Calculated properties

- decomposition of MoF5* to MoF4* + F* over silicon-terminated tetragonal MoSi2(112) with preadsorbed hydrogen (7.3 atoms/nm²), surface cell area 1.24 nm²: harmonic transition-state theory on RPBE//rev-vdW-DF2 (remark: the layer rearranges into a higher form than its reference, and a lower one may exist; no saddle, as the path falls straight to the products; may be too fast, as any rise to the separated fragments isn't counted; further bonds break past the saddle) log10 of the reactive uptake coefficient at 300 °C, excluding site blocking by the layer -0.2
- dissociation of adsorbed EtCpH into adsorbed EtCp and H on Mo(110), EtCpH: 1-ethylcyclopentadiene: harmonic transition-state theory on r2SCAN+rVV10//rev-vdW-DF2 (remark: the same calculation in rev-vdW-DF2 missed its lab check on barriers) 200 °C forward rate constant, log10(k/s⁻¹) 11.3, 300 °C forward rate constant, log10(k/s⁻¹) 11.6, 400 °C forward rate constant, log10(k/s⁻¹) 11.9, log10 of the site-normalized backward rate constant in s⁻¹ at unit coverages, 300 °C 3.5, common logarithm of the reaction probability per molecule striking the surface from the gas at 300 °C 0.0